First-principles data

cadmium zinc selenide (CdZn3Se4) [P-43m], cadmium vacancy (V(Cd))
functional: HSE06
remark: further charges may be stable
trap level E_t − E_v (+2/0): 0.40 eV

intermetallic La5IrIn2 [Pbam], 193Ir Mössbauer resonance
functional: r²SCAN
Mössbauer quadrupole splitting of iridium: 6.63 mm/s
electric field gradient (EFG) V_zz at iridium nuclei: 42.6 ×10²¹ V/m²
η_Q(Ir): 0.24

n = 2 Ruddlesden–Popper Sr3Ti2O7, niobium-for-titanium substitution (Nb(Ti)), defect formation energy minimized over growth conditions
functional: r2SCAN with HSE06 band edges
remark: further charges may be stable
E_form at the VBM (q = +1): -3.40 eV
E_form at the VBM (q = 0): 0.04 eV

Sm2Ti2O5S2 [I4/mmm], geometry optimized with r2SCAN
functional: G0W0@HSE06
remark: 4f levels left out
calculated band gap: 2.50 eV
experimental value: band gap 2.0 eV (approximate value)

AgGaGeO4 [I-4]
functional: r²SCAN
298 K rms displacement ⟨u_c²⟩^(1/2) of oxygen atoms: 0.124 angstrom
u_rms of O perpendicular to c at 298 K: 0.106 angstrom

A-type Y2O3, nitrogen-for-oxygen substitution (N(O)), 1a site (0, 0, 0), most favorable growth conditions for the defect
functional: r2SCAN with HSE06 band edges
midgap formation energy: 1.05 eV

iron gallium silicide (Fe6GaSi) [P4/mmm]
functional: r2SCAN+SOC
magnetocrystalline anisotropy coefficient: 0.089 MJ/m³
magnetocrystalline anisotropy (MCA): 0.0087 meV per magnetic atom
μ₀H_a: 0.12 T
magnetic hardness parameter √(K/(μ₀M_s²)): 0.19
theoretical (BH)_max: 165 kJ/m³

intermetallic CrFeNi2 [I4/mmm]
functional: r2SCAN+SOC
Cr orbital magnetic moment (spin quantization axis along c): -0.007 μ_B
Fe orbital magnetic moment (spin quantization axis along c): 0.054 μ_B
m_orb(Cr) for M ∥ a: -0.001 μ_B
m_orb(Fe) for M ∥ a: 0.048 μ_B